YNi2Zn4, (100)-oriented film, about 10 Å thick (on the ordered crystal's own axes), with Ag for the outermost Zn / r²SCAN / computed band gap 0.0 eV
MnCoGe(10-10) slab [P63/mmc, No. 194], 3.5 Å film / HISS / computed band gap 0.0 eV
Pt2AuZn3(1 1 0) slab [P4/mmm, No. 123], 8.0 Å film / HSE / computed band gap 0.0 eV
gamma-CsPbI3 / DFT-LDA / computed band gap 2.3 eV
ScHfP2 [I41/amd], (110) surface, 5.5 Å film / GGA-PBEsol / computed band gap 0.0 eV
AcScTeO6(11-20) slab [P312, No. 149], 8.0 Å film / GGA-PBEsol / computed band gap 2.1 eV
ZrNbMn2 [P4/mmm, No. 123] / OFR2 / computed band gap 0.0 eV
Sr2AlPbBi4 [Pmma] / HSE / computed band gap 0.0 eV